With PBEsol ΔSCF on r2SCAN geometries, we obtain for silicon replacing aluminum (Si(Al)) in corundum (Al₂O₃) (charge -1, atom: O with 1 Si at 1.72 Å and 3 Al at 1.94 to 2.06 Å, 1.7 Å from the defect) (remark: such values missed their lab check) an O 1s core-electron binding energy shift (ΔCEBE) relative to the pristine lattice of 0.19 eV.